crystal, symmetry, theory, result, lab value
Ge1 Lu1 Na1 O4, "Pnma, orthorhombic", r2SCAN meta-GGA, theoretical least direct gap 4.25 eV, -
Ba2 Bi2 Li1 Sb1, "I4mm, tetragonal", r²SCAN+rVV10, share of sunlight that a flat surface absorbs 46 %; plasmonic quality −ε1/ε2 at 1064 nm 3.84; reflectance at 1064 nm 71 %; transmittance of daylight through a film 10 nm thick 67 %; contrast of the reflectance between polarisations at 1064 nm 66 points, -
Be1 Cs4 Sb2, "R-3m, rhombohedral", GW (G0W0@r²SCAN), theoretical band gap 2.22 eV, -
YCuAl, P-62m, "PBEsol, quasi-harmonic to first order", mean linear thermal expansion at 300 K by PBEsol 12.5 10⁻⁶/K; mean linear thermal expansion from 300 to 1000 K by PBEsol 13.1 10⁻⁶/K; mean Grüneisen parameter at 300 K by PBEsol 1.56; thermal pressure coefficient at 300 K by PBEsol 3.32 MPa/K, -
Ba1 O6 Pb1 Sn2, "R3, rhombohedral", HSE06 hybrid DFT, theoretical band gap 2.63 eV, -
Sn3Te2Br2, R-3m, DD-r²SCANH with spin-orbit coupling, theoretical band gap 0.85 eV, -
tetragonal TiSnO3, P4mm, r²SCAN+rVV10, density-of-states mass of the electrons 3.53 mₑ; electron mass in the lightest direction 0.83 mₑ; electrons' distance to the next band at their edge 2.13 eV; density-of-states mass of the holes 0.97 mₑ; hole mass in the lightest direction 0.40 mₑ; hole mass in the heaviest direction 1.24 mₑ, -
Ca2 Cs2 O3, "P2_1/c, monoclinic", r²SCAN+rVV10, theoretical band gap 3.36 eV, -
Li3AlF6, R3, BEEF-vdW, volume 9.9 Å³ per atom, -
Ba3Ga3VSi2O14, P321, r2SCAN meta-GGA, magnetic moment 0.00 μB per atom, -
Mg5Ga3, P-31m, r2SCAN meta-GGA, formation energy 0.07 eV per atom, -
Li3 Ni1 O5 U1, "Cm, monoclinic", r2SCAN meta-GGA, theoretical least direct gap 1.23 eV, -
CaPb2TeO6, R-3, r²SCAN+rVV10, magnetic moment 0.00 μB per atom, -
Cl2 Yb1, "Pnnm, orthorhombic", r²SCAN+rVV10, density 5.00 g/cm³; energy above competing phases 23 meV/atom; cohesive energy 4.29 eV/atom, Cl2 Yb1 (Pbca): density = 5.27 g/cm³
Br1 Hg1 O3 P1, "P2_1, monoclinic", HSE06 hybrid DFT, theoretical band gap 3.53 eV, -
Ga2 Mg2 O5, "P2_1, monoclinic", r2SCAN meta-GGA, density 3.76 g/cm³; energy above competing phases 114 meV/atom; cohesive energy 5.00 eV/atom, -